DFT results

Formula & System & Method & Remark & Vertical optical emission energy, defect to valence band, charge -1 before capture [eV] & Vertical optical transition energy for hole ionization at q = 0 [eV] \\
\hline
monoclinic hafnia & interstitial N, M$_{tot}$ = 1 μ_B at q = 0, M$_{tot}$ = 0 μ_B at q = -1 & HSE06 & the host also self-traps holes; such energies were too low in their lab check & 1.03 & 4.35 \\